{"formula": "BiSbSe3", "case": "Mn substituting for Bi in a sheet, 14.3% Mn", "xc": "DFT-PBE", "remark": "doubtful", "work function [eV]": 5.29}
{"formula": "YAlO3(11-20) surface", "sg": "R-3c", "case": "slab thickness = 10.5 Å", "xc": "DFT-PBE", "ionization energy [eV]": 6.53}
{"formula": "RuRh", "sg": "C2", "case": "(100) surface, 12.6 Å film", "xc": "DFT-PBEsol", "work function [eV]": 4.84}
{"formula": "Th2Cu", "sg": "I4/mcm", "case": "Cu_i^{0} defect, 24-atom supercell", "xc": "DFT-r2SCAN", "density of states within about 0.4 eV of the Fermi level [states/eV per atom]": 1.047}
{"formula": "Si2CGe(110) surface", "sg": "I-42d", "case": "slab thickness = 7.0 Å", "xc": "DFT-r2SCAN", "surface energy [J/m2]": 1.65}
{"formula": "Li3As", "sg": "Fm-3m", "case": "v_As^{0} defect, supercell size: 64 atoms, chemical potential limit: Li-rich", "xc": "DFT-r2SCAN", "remark": "doubtful: it includes the strain energy of another functional's geometry", "defect formation energy [eV]": 1.49}
{"formula": "Ti2PdZn(110) surface", "sg": "P4mm", "case": "slab thickness = 4.5 Å", "xc": "DFT-PBE", "work function [eV]": 4.20}
{"formula": "C15 ScNi2", "case": "Al_Ni defect, site fraction 1/16", "xc": "DFT-PBEsol", "density of states within about 0.4 eV of the Fermi level [states/eV per atom]": 0.743}
{"formula": "rock-salt BaS(110) surface", "sg": "Fm-3m", "case": "slab thickness = 15.7 Å", "experiment": "bulk BaS (NaCl structure, Fm-3m): smallest direct gap = 3.94 eV (2 K, at X)", "xc": "DFT-PBEsol", "calculated smallest direct gap [eV]": 1.668}
{"formula": "Sc3In2N5", "sg": "R-3m", "case": "Ti_Sc defect (site 1 of 2), 11.1% Ti-doped", "xc": "DFT-PBEsol", "lattice constant a [Å]": 3.203, "lattice constant c [Å]": 39.09, "mean distance from the doped site to its 6 nearest neighbours [Å]": 2.176, "change in volume per atom [%]": -1.374}
{"formula": "Hf3CN2", "sg": "I4/mmm", "case": "neutral N-on-C antisite, 30-atom cell", "xc": "DFT-r2SCAN", "density of states within about 0.4 eV of the Fermi level [states/eV per atom]": 0.229}
{"formula": "Co2Cu2Al(110) surface", "sg": "Imm2", "case": "slab thickness = 4.1 Å", "xc": "DFT (LDA)", "density of states within about 0.2 eV of the Fermi level [states/eV per atom]": 0.849, "spin polarisation near the Fermi level [%]": -48.66, "largest spin moment on one atom [μB]": 1.525}